Simulation summary

In2AlSb3 (space group I-4m2), neutral Al vacancy, 30-atom supercell, referenced to the pure elements by PET-OMAD-S (machine-learned potential) -> formation energy 2.2 eV
MgCdZn2O4 (space group Pm), neutral Li interstitial, 32-atom supercell, referenced to the pure elements by AM05 (remark: doubtful: it includes the strain energy of another functional's geometry) -> formation energy -0.3 eV
HfTiSi4 (space group Amm2), neutral Ti vacancy, 30-atom supercell, referenced to the pure elements by PBEsol -> formation energy 2.8 eV
Ge2SSe, neutral Se vacancy in a sheet, 32-atom cell, from the pure elements by PBEsol (remark: doubtful) -> formation energy 2.0 eV